First-principles data

## BaSn2O2(OH)2 (P21/m), element: Sn
r2SCAN+rVV10, calibrated results
¹¹⁹Sn isomer shift: 2.26 mm/s